First-principles data

Task: estimate the rVV10 result for Ge2SnS2Se4 (P3m1).
Answer: cell volume per atom 23.6 Å³/atom

Task: estimate the vdW-DF2 result for MoMg3As4 (Pmn2_1).
Answer: computed minimum direct band gap 0.692 eV

Task: estimate the hybrid DFT (HSE06) result for AlCuLa (Imm2).
Answer: computed electronic band gap 0.00 eV

Q: What does hybrid DFT (HSE06) give for Nb6PdGa (Pm-3)?
A: The computed electronic band gap is 0.00 eV.

Task: estimate the r2SCAN+SOC result for CuBa2S3 (Immm).
Answer: computed electronic band gap 0.00 eV

Q: What does DFT (PBEsol) give for GaCuLaCa (F-43m) (remark: without LO-TO splitting)?
A: The highest Γ-point phonon frequency is 179 1/cm.

Q: What does hybrid DFT (HSE06) give for Ta7In (Fm-3m)?
A: The computed electronic band gap is 0.00 eV.

Task: estimate the PET-OMat-S (machine-learned potential) result for GaAu2AgBa (I-4m2).
Answer: bulk modulus B 57 GPa

Task: estimate the r2SCANh result for Nb2FePtSn2 (I-42d) (+3% biaxial strain in the (100) plane).
Answer: cell volume per atom 19.4 Å³/atom

Q: What does optB88-vdW give for YLaPdCu (F-43m)?
A: The cell volume per atom is 23.0 Å³/atom.

Task: estimate the DFT (PBEsol) result for In7NP3As3 (R3m).
Answer: E_f -0.07 eV atom⁻¹

Task: estimate the DD-RSH-CAM result for YAlN2 (P3m1) (-1.5% biaxial strain in the (10-10) plane).
Answer: computed electronic band gap 3.19 eV